DFT results

Within PET-OMAD-S (machine-learned potential), AgPtPd2 (space group P4/mmm, tetragonal) is found to have a volume per atom of 15.1 Å3/atom.
VCr2 (space group Fd-3m, cubic) was studied in HSE06 hybrid DFT (remark: without LO-TO splitting), where its highest optical phonon frequency at Γ equals 474 cm⁻¹.